DFT results

Formula & Symmetry & System & Method & Result \\
\hline
CdZnS2 & P3m1 & -3.6% uniaxial strain along [0001] & GW (G0W0 from PBE) & calculated E$_{g}$ (direct) 2.570 eV \\
HfTaNb$_{2}$C$_{4}$ & P-6m2, hexagonal & under uniaxial strain of -1.5% in the [0001] direction & PBE & calculated energy gap 0.00 eV \\